Calculated properties

## ZrTi2Nb2N5 (I4mm, #107), (110) surface, slab thickness = 4.4 Å
r²SCAN results
avg. NN distance rNN: 2.108 Å
separation of the film's two opposite outermost atomic planes: 2.588 Å
minimum atomic pair distance r_min: 2.007 Å

## PbGeI4 (C2/m, #12), 2D sheet, 2-layer
r2SCAN+rVV10 results
avg. NN distance rNN: 3.060 Å
thickness t measured between outermost atomic centres: 10.71 Å
average layer-to-layer distance: 7.002 Å

## In5N2AsSb2 (Cm, #8), (010) surface, slab thickness = 8.0 Å
r²SCAN results
avg. NN distance rNN: 2.313 Å
separation of the film's two opposite outermost atomic planes: 7.274 Å
minimum atomic pair distance r_min: 2.077 Å

## CaFeIrP2 (I-4m2, #119), (100) surface, slab thickness = 7.8 Å
GGA-PBEsol results
avg. NN distance rNN: 2.329 Å
separation of the film's two opposite outermost atomic planes: 6.652 Å

## Pt2Se3Te (C2/m, #12), 2D sheet, layer number N = 1
r2SCAN+rVV10 results
avg. NN distance rNN: 2.533 Å
thickness t measured between outermost atomic centres: 3.212 Å
unit-cell edge length a: 3.752 Å
unit-cell parameter b: 12.97 Å

## Ca2Pt2Cd, (010)-oriented film, t ≈ 9 Å, outermost Pt atoms replaced with Au
GGA-PBEsol results
avg. NN distance rNN: 2.787 Å
thickness t measured between outermost atomic centres: 8.406 Å
distance from a substituted site to the nearest host atom in the film: 2.643 Å

## SrY2S3 (P-3m1, #164), (11-20) surface, slab thickness = 7.9 Å
r²SCAN results
avg. NN distance rNN: 2.745 Å
separation of the film's two opposite outermost atomic planes: 6.104 Å
minimum atomic pair distance r_min: 2.640 Å

## MnCo4Al5 (P4/mmm, #123), (110) surface, slab thickness = 8.0 Å
r²SCAN results
avg. NN distance rNN: 2.435 Å
separation of the film's two opposite outermost atomic planes: 6.270 Å
minimum atomic pair distance r_min: 2.390 Å

## Ti3Se4 (C2/m, #12), (110) surface, slab thickness = 16.6 Å
r²SCAN results
avg. NN distance rNN: 2.510 Å
separation of the film's two opposite outermost atomic planes: 16.42 Å
minimum atomic pair distance r_min: 2.395 Å

## Cd4ZnS4Te (Imm2, #44), (100) surface, slab thickness = 8.3 Å
HSE results
avg. NN distance rNN: 2.472 Å
separation of the film's two opposite outermost atomic planes: 7.399 Å
minimum atomic pair distance r_min: 2.307 Å

## BaZnO2 (Pna21), (100) surface, 6.3 Å film
HSE results
avg. NN distance rNN: 2.011 Å
separation of the film's two opposite outermost atomic planes: 5.844 Å
minimum atomic pair distance r_min: 1.829 Å

## Zr3N2 (R3m, #160), (11-20) surface, slab thickness = 9.6 Å
r²SCAN results
avg. NN distance rNN: 2.157 Å
separation of the film's two opposite outermost atomic planes: 8.203 Å
minimum atomic pair distance r_min: 2.009 Å